Computed values

PdHf₂H₂ [I4/mmm]
functional: DFT (r2SCAN)
net magnetization: 0.00 μB/atom

NaGaSn [P-6m2]
functional: DFT (r2SCAN)
net magnetization: 0.00 μB/atom

In₃PO₄ [P1]
functional: DFT (r2SCAN)
calculated Kane parameter Ep for the transition across the lowest direct bandgap: 3.74 eV

MgCaN [R-3m]
functional: r2SCAN+rVV10
formation enthalpy: -0.77 eV/atom

LuNiCu4 [F-43m]
functional: PBEsol, at 300 K with vibrations
atomic volume at room temperature with phonon contributions (PBEsol): 13.44 A^3/atom

Pt₄HfPa [I4mm]
functional: DFT (r2SCAN)
net magnetization: 0.00 μB/atom

ZnCuP [F-43m]
functional: hybrid DFT (HSE06)
formation enthalpy: -0.19 eV/atom

Sb₃S₄Cl [P2₁/m]
functional: r2SCAN+rVV10
crystallographic density Dx: 4.31 g cm⁻³
signed distance to the hull of all other phases (positive above): 10 meV per atom
cohesive energy Ec: 3.20 eV/atom

silver nitrate [R3c]
functional: DFT (r2SCAN)
net magnetization: 0.00 μB/atom

CoNbP [Pnma]
functional: DFT-PBEsol
average volume per atom: 12.4 A^3/atom

LiSb₂ [P4/mbm]
functional: DFT (r2SCAN)
average volume per atom: 24.0 A^3/atom

NaAcO2 [R-3m]
functional: DFT (r2SCAN)
formation enthalpy: -2.73 eV/atom